DFT results

Formula & System & Method & Remark & Result \\
\hline
gaseous EtOH & name: ethanol & binary-encounter-Bethe (BEB) theory on Hartree-Fock orbitals with an ωB97M-V threshold & - & maximum total electron ionization cross section σ_max 7.29 Å² \\
gaseous VO(OH)2 & name: dihydroxooxovanadium & binary-encounter-Bethe (BEB) theory on Hartree-Fock orbitals with an ωB97M-V threshold & not checked against measurements; its ionization threshold is unsure; Hartree-Fock's electronic state may differ from DFT's & maximum total electron ionization cross section σ_max 7.97 Å²; electron energy at the ionization cross section maximum 100 eV \\
gaseous Mo(PhEt)2 & name: bis(ethylbenzene)molybdenum & binary-encounter-Bethe (BEB) theory on Hartree-Fock orbitals with an ωB97M-V threshold & not checked against measurements; Hartree-Fock's electronic state may differ from DFT's & maximum total electron ionization cross section σ_max 46.1 Å²; electron energy at the ionization cross section maximum 69 eV \\
gaseous ZrCl(OEt) & name: chloro(ethoxo)zirconium & binary-encounter-Bethe (BEB) theory on Hartree-Fock orbitals with an ωB97M-V threshold & not checked against measurements; its ionization threshold is unsure; Hartree-Fock's electronic state may differ from DFT's; a ground state's spin is unsure & maximum total electron ionization cross section σ_max 14.8 Å²; electron energy at the ionization cross section maximum 72 eV \\
gaseous CF3CHFCHF2 & name: 1,1,1,2,3,3-hexafluoropropane & binary-encounter-Bethe (BEB) theory on Hartree-Fock orbitals with an ωB97M-V threshold & its ionization threshold is unsure & maximum total electron ionization cross section σ_max 10.2 Å² \\
gaseous BH2Et & name: ethylborane & binary-encounter-Bethe (BEB) theory on Hartree-Fock orbitals with an ωB97M-V threshold & not checked against measurements & maximum total electron ionization cross section σ_max 8.23 Å²; electron energy at the ionization cross section maximum 72 eV \\
gaseous AsMe2 & name: dimethylarsenic & binary-encounter-Bethe (BEB) theory on Hartree-Fock orbitals with an ωB97M-V threshold & not checked against measurements & maximum total electron ionization cross section σ_max 10.2 Å²; electron energy at the ionization cross section maximum 64 eV \\
gaseous RhCp(CO)(SMe2) & name: carbonyl(cyclopentadienyl)(dimethyl sulfide)rhodium & binary-encounter-Bethe (BEB) theory on Hartree-Fock orbitals with an ωB97M-V threshold & not checked against measurements; Hartree-Fock's electronic state may differ from DFT's & maximum total electron ionization cross section σ_max 28.3 Å²; electron energy at the ionization cross section maximum 76 eV \\
gaseous RhCp(CO)(PH3) & name: carbonyl(cyclopentadienyl)(phosphine)rhodium & binary-encounter-Bethe (BEB) theory on Hartree-Fock orbitals with an ωB97M-V threshold & not checked against measurements; Hartree-Fock's electronic state may differ from DFT's & maximum total electron ionization cross section σ_max 23.2 Å²; electron energy at the ionization cross section maximum 76 eV \\
gaseous GeH3(NMe2) & name: (dimethylamino)germane & binary-encounter-Bethe (BEB) theory on Hartree-Fock orbitals with an ωB97M-V threshold & not checked against measurements & maximum total electron ionization cross section σ_max 12.3 Å²; electron energy at the ionization cross section maximum 70 eV \\
gaseous P(NMe2)2 & name: bis(dimethylamido)phosphorus & binary-encounter-Bethe (BEB) theory on Hartree-Fock orbitals with an ωB97M-V threshold & not checked against measurements & maximum total electron ionization cross section σ_max 19.0 Å²; electron energy at the ionization cross section maximum 73 eV \\
gaseous TaH2 & name: tantalum dihydride & binary-encounter-Bethe (BEB) theory on Hartree-Fock orbitals with an ωB97M-V threshold & not checked against measurements; Hartree-Fock's electronic state may differ from DFT's; a ground state's spin is unsure & maximum total electron ionization cross section σ_max 7.20 Å²; electron energy at the ionization cross section maximum 55 eV \\
gaseous TiCl3(OMe) & name: trichloro(methoxo)titanium & binary-encounter-Bethe (BEB) theory on Hartree-Fock orbitals with an ωB97M-V threshold & not checked against measurements; Hartree-Fock's electronic state may differ from DFT's & maximum total electron ionization cross section σ_max 15.7 Å²; electron energy at the ionization cross section maximum 78 eV \\
gaseous SbFCl & name: chlorofluoroantimony & binary-encounter-Bethe (BEB) theory on Hartree-Fock orbitals with an ωB97M-V threshold & not checked against measurements & maximum total electron ionization cross section σ_max 7.90 Å²; electron energy at the ionization cross section maximum 72 eV \\
gaseous PHCl2 & name: dichlorophosphine & binary-encounter-Bethe (BEB) theory on Hartree-Fock orbitals with an ωB97M-V threshold & not checked against measurements & maximum total electron ionization cross section σ_max 9.75 Å²; electron energy at the ionization cross section maximum 68 eV \\
gaseous Ni(MeCp)2 & name: bis(methylcyclopentadienyl)nickel & binary-encounter-Bethe (BEB) theory on Hartree-Fock orbitals with an ωB97M-V threshold & not checked against measurements; Hartree-Fock's electronic state may differ from DFT's & maximum total electron ionization cross section σ_max 29.0 Å²; electron energy at the ionization cross section maximum 77 eV \\
gaseous SiMe3(iPr) & name: isopropyltrimethylsilane & binary-encounter-Bethe (BEB) theory on Hartree-Fock orbitals with an ωB97M-V threshold & not checked against measurements & maximum total electron ionization cross section σ_max 20.1 Å²; electron energy at the ionization cross section maximum 72 eV \\
gaseous MoF4(OH) & name: tetrafluoro(hydroxo)molybdenum & binary-encounter-Bethe (BEB) theory on Hartree-Fock orbitals with an ωB97M-V threshold & not checked against measurements; Hartree-Fock's electronic state may differ from DFT's & maximum total electron ionization cross section σ_max 8.62 Å²; electron energy at the ionization cross section maximum 120 eV \\
gaseous SiMe3(nPr) & name: trimethyl(propyl)silane & binary-encounter-Bethe (BEB) theory on Hartree-Fock orbitals with an ωB97M-V threshold & not checked against measurements & maximum total electron ionization cross section σ_max 20.1 Å²; electron energy at the ionization cross section maximum 72 eV \\
gaseous VOF2 & name: difluorooxovanadium & binary-encounter-Bethe (BEB) theory on Hartree-Fock orbitals with an ωB97M-V threshold & not checked against measurements; its ionization threshold is unsure; Hartree-Fock's electronic state may differ from DFT's & maximum total electron ionization cross section σ_max 5.86 Å²; electron energy at the ionization cross section maximum 120 eV \\
gaseous InCl3(AsH3) & name: (arsine)trichloroindium & binary-encounter-Bethe (BEB) theory on Hartree-Fock orbitals with an ωB97M-V threshold & not checked against measurements & maximum total electron ionization cross section σ_max 17.2 Å²; electron energy at the ionization cross section maximum 70 eV \\
gaseous W(tBu)F5 & name: (tert-butyl)pentafluorotungsten & binary-encounter-Bethe (BEB) theory on Hartree-Fock orbitals with an ωB97M-V threshold & not checked against measurements; Hartree-Fock's electronic state may differ from DFT's & maximum total electron ionization cross section σ_max 17.3 Å²; electron energy at the ionization cross section maximum 99 eV \\
gaseous RuHCl3 & name: trichlorohydridoruthenium & binary-encounter-Bethe (BEB) theory on Hartree-Fock orbitals with an ωB97M-V threshold & not checked against measurements; Hartree-Fock's electronic state may differ from DFT's; a ground state's spin is unsure & maximum total electron ionization cross section σ_max 14.0 Å²; electron energy at the ionization cross section maximum 74 eV \\
gaseous ZrCl3(NMe2) & name: trichloro(dimethylamido)zirconium & binary-encounter-Bethe (BEB) theory on Hartree-Fock orbitals with an ωB97M-V threshold & not checked against measurements; Hartree-Fock's electronic state may differ from DFT's & maximum total electron ionization cross section σ_max 19.9 Å²; electron energy at the ionization cross section maximum 74 eV \\
gaseous Ni(MeCp)F & name: fluoro(methylcyclopentadienyl)nickel & binary-encounter-Bethe (BEB) theory on Hartree-Fock orbitals with an ωB97M-V threshold & not checked against measurements; its ionization threshold is unsure; Hartree-Fock's electronic state may differ from DFT's & maximum total electron ionization cross section σ_max 15.5 Å²; electron energy at the ionization cross section maximum 88 eV \\
gaseous WCl5(SMe2) & name: pentachloro(dimethyl sulfide)tungsten & binary-encounter-Bethe (BEB) theory on Hartree-Fock orbitals with an ωB97M-V threshold & not checked against measurements; its ionization threshold is unsure; Hartree-Fock's electronic state may differ from DFT's & maximum total electron ionization cross section σ_max 27.8 Å²; electron energy at the ionization cross section maximum 72 eV \\
gaseous AlH(NHMe) & name: hydrido(methylamido)aluminium & binary-encounter-Bethe (BEB) theory on Hartree-Fock orbitals with an ωB97M-V threshold & not checked against measurements & maximum total electron ionization cross section σ_max 9.03 Å²; electron energy at the ionization cross section maximum 64 eV \\
gaseous GeF2Cl2 & name: dichlorodifluorogermane & binary-encounter-Bethe (BEB) theory on Hartree-Fock orbitals with an ωB97M-V threshold & - & maximum total electron ionization cross section σ_max 9.54 Å² \\
gaseous Ru(C6H6)(C4H6) & name: (benzene)(butadiene)ruthenium & binary-encounter-Bethe (BEB) theory on Hartree-Fock orbitals with an ωB97M-V threshold & not checked against measurements; Hartree-Fock's electronic state may differ from DFT's & maximum total electron ionization cross section σ_max 28.5 Å²; electron energy at the ionization cross section maximum 74 eV \\
gaseous In(hfac) & name: (hexafluoroacetylacetonato)indium & binary-encounter-Bethe (BEB) theory on Hartree-Fock orbitals with an ωB97M-V threshold & not checked against measurements & maximum total electron ionization cross section σ_max 18.6 Å²; electron energy at the ionization cross section maximum 108 eV \\
gaseous Sn(hmds)2 & name: bis(bis(trimethylsilyl)amido)tin & binary-encounter-Bethe (BEB) theory on Hartree-Fock orbitals with an ωB97M-V threshold & not checked against measurements & maximum total electron ionization cross section σ_max 53.8 Å²; electron energy at the ionization cross section maximum 71 eV \\
gaseous Mo(CO)4(N2) & name: tetracarbonyl(dinitrogen)molybdenum & binary-encounter-Bethe (BEB) theory on Hartree-Fock orbitals with an ωB97M-V threshold & not checked against measurements; its ionization threshold is unsure; Hartree-Fock's electronic state may differ from DFT's & maximum total electron ionization cross section σ_max 18.4 Å²; electron energy at the ionization cross section maximum 89 eV \\